DFT results

Within PBEsol, trigonal Cd3Se2Te in P3m1 (remark: doubtful: the gap is so narrow that the bands may be crossed or inverted) is found to have a calculated band-gap energy of 0.1 eV.

Within MACE-MPA-0 (machine-learned potential), PtNi3Ge4 in Pm is found to have a K0 of 124 GPa.

trigonal Al3As2Sb in P3m1 (on the lattice of Ga3As2Sb) was studied in PBE, where its elastic stiffness coefficient c33 equals 120.0 GPa, its elastic stiffness coefficient c44 equals 30.88 GPa, its ν (Hill average) equals 0.250, its polycrystalline longitudinal elastic wave velocity vl equals 5.266 km s⁻¹, its transverse sound velocity vt of the polycrystalline aggregate equals 3.040 km s⁻¹ and its ΘD (elastic) equals 339.9 K.

Within EAM (force field), orthorhombic ordered W0.25Mo0.75 in Cmmm (-3% uniaxial strain along [010]) is found to have a strain energy of 15.09 meV/atom and a stress along the uniaxial loading direction (positive for tension) of -10.13 GPa.